Simulation summary

compound, space group, theory, result
BaAl2Se4, I4/m, GGA-PBEsol, elastic constant C33 62.22 GPa; elastic constant C44 5.59 GPa; Poisson's ratio (Hill average) 0.304; longitudinal speed of sound in a polycrystal 2.785 km/s; transverse speed of sound in a polycrystal 1.478 km/s; elastic Debye temperature 163.4 K
SrLaPt2P2, No. 164, GGA-PBEsol, "elastic constant C33 132.6 GPa; elastic constant C44 40.59 GPa; Drude plasma energy (mean over directions) 3.716 eV; Drude plasma energy (in the basal plane) 4.520 eV; Drude plasma energy (along c) 0.747 eV; resistivity times mean free path, ρλ (mean over directions) 26.61 10⁻¹⁶ Ω m²"
Sr4N2HCl, No. 166, GGA-PBEsol, elastic constant C33 74.89 GPa; elastic constant C44 27.78 GPa; Poisson's ratio (Hill average) 0.230; longitudinal speed of sound in a polycrystal 4.665 km/s; transverse speed of sound in a polycrystal 2.761 km/s; elastic Debye temperature 331.4 K
Zr3NiCu2Al3, No. 189, HSE06, elastic constant C33 187.7 GPa; elastic constant C44 111.0 GPa; Poisson's ratio (Hill average) 0.258; longitudinal speed of sound in a polycrystal 6.216 km/s; transverse speed of sound in a polycrystal 3.549 km/s; elastic Debye temperature 463.0 K
Zn2NiSi, No. 194, GGA-PBEsol, elastic constant C33 235.3 GPa; elastic constant C44 29.22 GPa; Poisson's ratio (Hill average) 0.330; longitudinal speed of sound in a polycrystal 5.493 km/s; transverse speed of sound in a polycrystal 2.764 km/s; elastic Debye temperature 392.7 K
LaAuZn2Sn, No. 107, GGA-PBEsol, "elastic constant C33 106.3 GPa; elastic constant C44 31.37 GPa; Drude plasma energy (mean over directions) 4.824 eV; Drude plasma energy (in the basal plane) 4.795 eV; Drude plasma energy (along c) 4.880 eV; resistivity times mean free path, ρλ (mean over directions) 15.21 10⁻¹⁶ Ω m²"
ScGaAl, No. 129, GGA-PBEsol, "elastic constant C33 190.3 GPa; elastic constant C44 40.13 GPa; Drude plasma energy (mean over directions) 4.111 eV; Drude plasma energy (along c) 3.176 eV; resistivity times mean free path, ρλ (mean over directions) 12.91 10⁻¹⁶ Ω m²; resistivity times mean free path, ρλ (in the basal plane) 11.16 10⁻¹⁶ Ω m²"
HfMoN, No. 129, SG4, elastic constant C33 515.0 GPa; elastic constant C44 126.6 GPa; Poisson's ratio (Hill average) 0.259; longitudinal speed of sound in a polycrystal 6.279 km/s; transverse speed of sound in a polycrystal 3.581 km/s; elastic Debye temperature 505.8 K
Sc2Ru3Ir, No. 166, r²SCAN, elastic constant C33 301.9 GPa; elastic constant C44 68.66 GPa; Poisson's ratio (Hill average) 0.365; longitudinal speed of sound in a polycrystal 5.448 km/s; transverse speed of sound in a polycrystal 2.514 km/s; elastic Debye temperature 332.9 K
KGdPo2, No. 194, r²SCAN, elastic constant C33 42.90 GPa; elastic constant C44 15.33 GPa; largest spin moment on one atom 7.048 μB; Poisson's ratio (Hill average) 0.252; longitudinal speed of sound in a polycrystal 2.666 km/s; transverse speed of sound in a polycrystal 1.536 km/s
Sc4PtAg3, No. 123, GGA-PBEsol, elastic constant C33 124.5 GPa; elastic constant C44 48.34 GPa; Poisson's ratio (Hill average) 0.355; longitudinal speed of sound in a polycrystal 4.369 km/s; transverse speed of sound in a polycrystal 2.070 km/s; elastic Debye temperature 260.7 K
Ni4CuAl3, No. 123, GGA-PBEsol, elastic constant C33 208.9 GPa; elastic constant C44 132.2 GPa; Poisson's ratio (Hill average) 0.332
LaNiGe2Si, I4mm, GGA-PBEsol, "elastic constant C33 177.8 GPa; elastic constant C44 68.72 GPa; Drude plasma energy (mean over directions) 4.604 eV; Drude plasma energy (in the basal plane) 5.309 eV; Drude plasma energy (along c) 2.688 eV; resistivity times mean free path, ρλ (mean over directions) 19.05 10⁻¹⁶ Ω m²"
CaSnTe2, P4/mmm, GGA-PBEsol, elastic constant C33 115.1 GPa; elastic constant C44 12.67 GPa; Poisson's ratio (Hill average) 0.265; longitudinal speed of sound in a polycrystal 3.749 km/s; transverse speed of sound in a polycrystal 2.119 km/s; elastic Debye temperature 222.6 K
TiMo5Pt2, No. 115, GGA-PBEsol, elastic constant C33 455.6 GPa; elastic constant C44 70.71 GPa; Poisson's ratio (Hill average) 0.338; longitudinal speed of sound in a polycrystal 5.634 km/s; transverse speed of sound in a polycrystal 2.787 km/s; elastic Debye temperature 375.6 K
Y2ScGaN, No. 123, GGA-PBEsol, "elastic constant C33 212.7 GPa; elastic constant C44 74.49 GPa; Drude plasma energy (mean over directions) 3.119 eV; Drude plasma energy (in the basal plane) 3.161 eV; Drude plasma energy (along c) 3.031 eV; resistivity times mean free path, ρλ (mean over directions) 21.26 10⁻¹⁶ Ω m²"